Q: What does DFT-r2SCAN give for P solute atom in the Σ9 (114)/[1-10] symmetric tilt GB of face-centred cubic Ir (solute coverage of one atom per 1.25 nm²) (remark: not checked against measurements; the parted cell's thin grains changed as it relaxed)?
A: The FS segregation energy with the solute in its most stable site on either fracture surface, substitutional site in bulk Ir as zero (negative = bound) is -3.97 eV.